r2SCAN predicts that Ta3Ir4Al in P4/mmm, No. 123 has a density of 18.25 g cm⁻³, an E_hull (compound itself excluded from the hull) of 6 meV per atom, an E_coh of 7.77 eV/atom and a total density of states (TDOS) at EF of 0.57 per eV per atom.